First-principles data

CuMn2O6 [P-31m] | r2SCAN+U | formation energy -1.30 eV per atom
orthorhombic In$_{3}$PS$_{3}$ [Pmn2$_{1}$, no. 31] | r2SCAN+rVV10 shifted to the HSE06 gap | refractive index at 589 nm for light polarized along a 2.72 | refractive index along the b axis at 589 nm 2.73 | refractive index along the c axis at 589 nm 2.74
trigonal SrScZn$_{2}$Ga$_{2}$ [P$\bar{3}$m1, no. 164] | r²SCAN | EFG V$_{zz}$ (Ga) 6.29 ×10²¹ V/m² | asymmetry parameter of the electric field gradient at Ga 0.00 | Ga quadrupolar coupling constant C$_{Q}$ (absolute value) 26.0 MHz | highest nuclear quadrupole resonance frequency of gallium 13.0 MHz
orthorhombic Na$_{2}$PuBr$_{5}$ [Cmcm, no. 63] | HSE | calculated band gap 3.50 eV